First-principles data

BaBe2N2 (I4/mcm) by G₀W₀@r2SCAN, before the exciton → theoretical E_g (G0W0, no excitonic correction) 2.71 eV
Na2SrMg(PO4)2 (P21/c) by G₀W₀@r2SCAN, before the exciton → theoretical E_g (G0W0, no excitonic correction) 8.79 eV
CsCl2 (I4/mmm) by G₀W₀@r2SCAN, before the exciton → theoretical E_g (G0W0, no excitonic correction) 4.63 eV
alpha-LiGaO2 by G₀W₀@r2SCAN, before the exciton → theoretical E_g (G0W0, no excitonic correction) 6.87 eV
Ba3SiO5 (I4/mcm) by G₀W₀@r2SCAN, before the exciton → theoretical E_g (G0W0, no excitonic correction) 5.73 eV
KNb(BO3)2 (R-3) by G₀W₀@r2SCAN, before the exciton → theoretical E_g (G0W0, no excitonic correction) 5.14 eV
LiF (Fm-3m) by G₀W₀@r2SCAN, before the exciton → theoretical E_g (G0W0, no excitonic correction) 14.83 eV
NaBaH3 (I4/mcm) by G₀W₀@r2SCAN, before the exciton → theoretical E_g (G0W0, no excitonic correction) 4.37 eV